formula, symmetry, case, functional, remark, result
CdMg₂O₄Zn, I4̄2m, "+2.4% (001) biaxial strain, out-of-plane dimension fixed", r2SCAN meta-GGA, without LO-TO splitting, highest Γ-point phonon frequency 497 cm-1
GeO₆TiZn₂, R3, -, HSE06 hybrid DFT, -, computed Eg 4.39 eV
C₄HfNbTi₂, P4mm, using the Ti₂TaNbC₄ cell parameters, DFT-LDA, -, mean density of states in a window of roughly ±0.2 eV centred on EF 0.253 states/eV per atom
C₂NbTi, P6̄m2, -, HSE06 hybrid DFT, -, mean density of states in a window of roughly ±0.2 eV centred on EF 0.227 states/eV per atom; mean carrier speed at the Fermi energy 7.197 10⁵ m/s
As₄In₅P, I4̄, -, HLE17, doubtful: the gap is so narrow that the bands may be crossed or inverted, computed Eg 0.04 eV
AuIn₂Pt, P3̄m1, -, GGA-PBEsol, without LO-TO splitting, highest Γ-point phonon frequency 177 cm-1
Co2NiGe2, R3m, at 4 GPa, AM05, -, mean density of states in a window of roughly ±0.2 eV centred on EF 0.493 states/eV per atom
La₂Mg₂Pd, I4/mmm, -, SCAN, -, mean density of states in a window of roughly ±0.2 eV centred on EF 0.807 states/eV per atom